Computed values

Formula & Symmetry & Case & Functional & Result \\
\hline
Ba3BiRu2O9 & C2/c & (010) surface, ending in half a plane of Ba2Bi2 over O & DFT-r2SCAN & tensile surface stress averaged over directions 1.3 N/m \\
Bi4Ti3O12 & Pc & interstitial H & DFT-HSE06 & transition level above valence band (+1/0) 3.01 eV; transition level below conduction band (+1/0) 0.82 eV; transition level above valence band (0/-1) 3.56 eV; transition level below conduction band (0/-1) 0.28 eV \\
YAl₇N₈ & Cm, No. 8 & Y diffusion via vacancies, ion charge: 3, path: the easiest & r²SCAN on a learned potential's paths & migration barrier by its own sites alone 4.25 eV \\
VP2O7 & P21 & (10-1) surface, ending in O (out of 3 O) over O, P2O, 2 O (out of 3 O) and O, from the bulk band edges & r²SCAN+U & ionization potential 9.74 eV \\